First-principles data

Calculations on CuAuSn [I4/mmm, No. 139] (under uniaxial strain of +1.2% in the [100] direction) with DFT-PBEsol yield a calculated band gap of 0.00 eV. Calculations on In3Ga4BSb8 [P3m1] (-1.2% uniaxial strain along [11-20]) with DFT-r2SCAN yield a calculated band gap of 0.00 eV. Calculations on Mg2CdY3Cu3 [Amm2] (-2.25% biaxial strain in the (001) plane, other dimensions held) with DFT-HSE06 yield a calculated band gap of 0.00 eV. Calculations on Al4PAsSb2 [I-42m, No. 121] with SCAN yield a calculated band gap of 1.23 eV. Calculations on LiCuZnHfS4 [P222, No. 16] (+2% strain along the [010] axis, no transverse cell relaxation) with r2SCAN0 yield a calculated band gap of 3.44 eV. With vdW-DF-C09, we obtain for Na2ZnSnTe4 [I-4, No. 82] a calculated band gap of 1.20 eV. With HSE06+D3, we obtain for Si2H4O2SSe [Pc, No. 7] a calculated band gap of 4.33 eV. Calculations on C4H12Br4FeAs [F-43m, No. 216] with evGW0@r2SCAN yield a calculated band gap of 5.89 eV. Calculations on NiAs-type titanium monotelluride (external pressure of 1.5 GPa) with DFT-HSE06 yield a calculated band gap of 0.00 eV. Calculations on C4H4Br2 [P-1, No. 2] (same cell size and shape as C4H4I2) with r2SCAN+D3(BJ) yield a calculated band gap of 3.04 eV. With DFT-HSE06, we obtain for Mg3Hg4Se2Te5 [R3m] (at 2 GPa) a calculated band gap of 0.66 eV. With HISS, we obtain for Y9Al3SO2 [P-3m1, No. 164] (under uniaxial strain of +1.5% in the [0001] direction) a calculated band gap of 0.00 eV. With DFT-HSE06, we obtain for Y2C3N6 [R-3c] (+2.4% biaxial strain in the (0001) plane) a calculated band gap of 5.24 eV. With r2SCAN+rVV10, we obtain for In2BN2Sb [P3m1] a calculated band gap of 0.00 eV. Calculations on La4RhCu3 [Pmm2, No. 25] with DFT-HSE06 yield a calculated band gap of 0.00 eV. Calculations on SbB3P3As [Cm, No. 8] with LAK yield a calculated band gap of 0.00 eV. With WC, we obtain for Mg3Sb2O8 [Cmce, No. 64] a calculated band gap of 1.66 eV. Calculations on Bi2Ge2O7 [Fd-3m, No. 227] (under uniaxial strain of +2.4% in the [001] direction) with DFT-HSE06 yield a calculated band gap of 3.73 eV. Calculations on nickel disulfide (NiS2) [P63mc, No. 186] (under uniaxial strain of -2.4% in the [11-20] direction) with rVV10 yield a calculated band gap of 0.00 eV. In the lab, unstrained NiS2 (vaesite, Pa-3) shows a band gap of 0.27 eV (300 K, approximate value). Calculations on WMo2S4Se2 [P3m1, No. 156] with GFN1-xTB (tight binding) (remark: doubtful: it relaxed to a cell whose proportions differ from the given one's by over 8%) yield a calculated band gap of 0.38 eV. Calculations on Zr2RuGe2 [P4/mbm] (-0.5% uniaxial strain along [110]) with HSEsol yield a calculated band gap of 0.00 eV. With HSE06+D3(BJ), we obtain for Hg3GeO4 [P1] a calculated band gap of 2.73 eV. With HSEsol+SOC, we obtain for Pt5PbP [P4/mmm] (+1.2% biaxial strain in the (110) plane) a calculated band gap of 0.00 eV. With DFT-HSE06, we obtain for BaBiSbO6 [P312, No. 149] (same cell size and shape as BaBiAsO6) a calculated band gap of 4.02 eV. With GW (G₀W₀@HSE06), we obtain for Ge2ZrSnO6 [P4/mmm, No. 123] a calculated band gap of 2.15 eV. With HISS, we obtain for TaCo4Si5 [P4/mmm, No. 123] (same cell size and shape as TaCo4Al5) a calculated band gap of 0.00 eV. Calculations on Sr2Pt4AgSb3 [P-4m2] (-1.5% uniaxial strain along [001]) with WC yield a calculated band gap of 0.00 eV. Calculations on Ba3Pb2Nb4O15 [P3m1, No. 156] with DFT-HSE06 yield a calculated band gap of 4.17 eV. With HSE06+D3, we obtain for carbon dioxide (CO2) [P42/mnm, No. 136] a calculated band gap of 8.32 eV. Calculations on Cs2AgRhF6 [Fm-3m, No. 225] with LAK yield a calculated band gap of 2.06 eV. With DFT-PBEsol, we obtain for K2AgBr7 [I4/mmm, No. 139] a calculated band gap of 0.41 eV. Calculations on Hf2Ni12Si7 [P-3] with HSEsol yield a calculated band gap of 0.00 eV.